Computed values

Within PET-OMAD-S (machine-learned potential), rhombohedral KYS₂ (space group R3̄m, rhombohedral) ((112̄0) biaxial strain, ε = -1%) is found to have a lowest zone-centre optic mode frequency (negative when imaginary) of 106.6 cm-1.
trigonal SiGe (space group P3m1, trigonal) (P = 3 GPa) was studied in DFT-r2SCAN, where its lowest zone-centre optic mode frequency (negative when imaginary) equals 61.19 cm-1.